Formula  System  Method  Remark  avg. bond length (stretching bonds) [Å]  Cartesian harmonic force constant k coupling the two atoms along their bond [eV/Å²]
amorphous SiO2 with 4.1 OH per nm²  band of the antisymmetric C-H stretch of CH3 bonded to Si (6 modes per cell) at the reacting site after the step O-H* + SiMe3(OEt) → O-SiMe3* + EtOH, 1.5 nm² cell  r²SCAN+rVV10  one small patch, and a learned potential made the glass; the product may have lower forms  1.094  30.1